First-principles data

Ca2AgInSe4 [I-42m] / DFT-PBEsol / effective mass of electrons: 0.19 mₑ
Cu2ZnGeSeS2Te [Cm] / r²SCAN0 / mean atomic volume: 21.3 Å³ per atom
Ag2HgGeSe2Te2 [Fmm2], +3% uniaxial strain along [100], other dimensions held / DFT (r2SCAN) / E_strained − E_unstrained: 4.544 meV/atom / uniaxial tensile stress (negative in compression): 1.553 GPa
HfAu4 [I4/m], +1% uniaxial deformation along [001], cell otherwise fixed / LDA (VWN) / electronic DOS in a window of about ±0.2 eV centered on the Fermi energy: 0.288 states/eV per atom
Li2AuCu3 [P4/mmm] / hybrid DFT (HSE06) / electronic DOS in a window of about ±0.2 eV centered on the Fermi energy: 0.205 states/eV per atom
MgHg5S2Te4 [P3m1] / DFT-PBEsol / mean atomic volume: 31.1 Å³ per atom
Fr2Li3I2Br3 [C2/m] / SOGGA / formation energy: -1.59 eV atom⁻¹
stannite-type Cu2ZnSiTe4, [110] axis strained uniaxially by -1.5% / DFT-PBEsol / mean atomic volume: 25.8 Å³ per atom